DFT results

Formula & Method & Remark & Standard deviation over samples of the activation energy of the defect's diffusivity (charge +2, 100 to 400 °C) [eV] \\
\hline
vacant O site in amorphous In–Ga–Zn oxide (In:Ga:Zn = 4:2:3) & HISS + transition-state theory with r2SCAN prefactors & a learned potential made the glass; not checked against measurements & 0.25 \\